Computed values

otherwise pristine AlAs(110) surface, reaction PH2* → PH* + H* (decomposition of an adsorbed fragment; the group's H moves to a surface Al atom that is two bonds from its site, and its P atom bonds to a surface As atom that is three or more bonds from its site) at two bonded surface atoms (Al-PH2 and As-H), cell area 1.36 nm² by r²SCAN+rVV10 => newly formed H–Al bond distance in the final state 1.59 Å, newly formed P–As bond distance in the final state 2.41 Å